clean tungsten (110) surface, bis(ethylbenzene)molybdenum adsorbed on a full inhibitor layer of butanethiol (bound by BuSH → C4H9S* + ½ H2; 6.1 per nm²), less one molecule per cell,, 1.48 nm² supercell, gas pressure 10 Pa by transition-state theory on rev-vdW-DF2//r²SCAN+rVV10 (remark: not checked against measurements; a structure isn't fully relaxed; the reference layer relaxed to a lower form; with estimated vibrations) => log10 of the equilibrium fractional coverage by the intact molecule, ignoring reactions (250 °C) -11.3
TiN(100) (clean surface), tricarbonyl(trimethylenemethane)ruthenium adsorbed on a full inhibitor layer of benzoic acid (bound by PhCOOH → C7H5O2* + ½ H2; 5.6 per nm²), 1.78 nm² supercell, gas pressure 10 Pa by transition-state theory on rev-vdW-DF2//r²SCAN+rVV10 (remark: not checked against measurements; with estimated vibrations) => log10 of the equilibrium fractional coverage by the intact molecule, ignoring reactions (250 °C) -11.3
amorphous HfO2 with 6.7 OH per nm², tris(cyclopentadienyl)lanthanum adsorbed on a full inhibitor layer of butanethiol (bound by BuSH + OH* → C4H9S* + H2O; 3.3 per nm²), less one molecule per cell,, 1.19 nm² cell, gas at 10 Pa by transition-state theory on ωB97M-V//r²SCAN+rVV10 (remark: not checked against measurements; one patch of a glass that a learned potential made; with estimated vibrations) => log10 of the equilibrium fractional coverage by the intact molecule, ignoring reactions (250 °C) -0.1
α-cristobalite SiO2(101) with a surface Si-H density of 4.9 nm⁻², Mo(CO)6 adsorbed, 1.63 nm² supercell, gas pressure 10 Pa by transition-state theory on optB88-vdW//r²SCAN+rVV10 (remark: not checked against measurements) => log10 of the equilibrium fractional coverage by the intact molecule, ignoring reactions (250 °C) -8.4
clean ruthenium (0001) surface, tetrakis(dimethylamido)hafnium adsorbed on a full inhibitor layer of octylphosphonic acid (bound by OctPO3H2 → PC8H18O3* + ½ H2; 5.7 per nm²), less one molecule per cell,, 1.57 nm² supercell, gas pressure 10 Pa by transition-state theory on r²SCAN+rVV10 (remark: not checked against measurements; the reference layer relaxed to a lower form; with estimated vibrations) => log10 of the equilibrium fractional coverage by the intact molecule, ignoring reactions (250 °C) -9.0
clean copper (111) surface, H2 adsorbed on a full inhibitor layer of CF3COOH (bound by CF3COOH → C2O2F3* + ½ H2; 6.1 per nm²), 1.48 nm² supercell, gas pressure 10 Pa by transition-state theory on r²SCAN+rVV10 (remark: this method missed its lab check on layers' densities and losses) => log10 of the equilibrium fractional coverage by the intact molecule, ignoring reactions (250 °C) -10.8